Calculated properties

Au3InNi3Sn5 [No. 156] was studied in mBEEF, where its density of states within about 0.4 eV of the Fermi level equals 0.424 states/eV per atom. Within r2SCAN meta-GGA, a neutral Zr vacancy defect (4-fold site) in MgRhZr2 [No. 99] (32-atom supercell) is found to have a density of states within about 0.4 eV of the Fermi level of 0.716 states/eV per atom. Pt substituting for Rh in Ca2Rh [Fm-3m] (1 in 16) was studied in HSE12s, where its density of states within about 0.4 eV of the Fermi level equals 0.509 states/eV per atom. A neutral Ti-on-Zr antisite (site 3 of 3) in N6TiZr5 [No. 12] (36-atom supercell) was studied in HSE06 hybrid DFT, where its density of states within about 0.4 eV of the Fermi level equals 0.334 states/eV per atom. Sb at the Sn position in BaGaPtSn2 [No. 107] (25% Sb doping) was studied in vdW-DF, where its density of states within about 0.4 eV of the Fermi level equals 0.354 states/eV per atom. GaNiPd [No. 129] was studied in r2SCAN+SOC, where its density of states within about 0.4 eV of the Fermi level equals 0.597 states/eV per atom. A neutral Ga vacancy defect in CoFeGaSi [No. 216] (32-atom supercell) was studied in r2SCAN+rVV10, where its density of states within about 0.4 eV of the Fermi level equals 0.274 states/eV per atom. S at the Se position (site 1 of 2) in 3R-NbSe2 [No. 160] (1 out of 32) was studied in r2SCAN+SOC (remark: doubtful: the cells may differ in a second way, such as a distortion that only some of them made, so their differences needn't come from the stated change), where its density of states within about 0.4 eV of the Fermi level equals 0.643 states/eV per atom.